Simulation summary

(1 0 0) Fe$_3$PtNi$_2$ surface in #65, 3.6 Å film by GGA-PBEsol => surface energy 2.57 J/m²
(0 1 0) GeSiN$_2$O surface in #9, 11.3 Å film by MS1 (remark: doubtful: it includes the strain energy of another functional's geometry) => surface energy 1.92 J/m²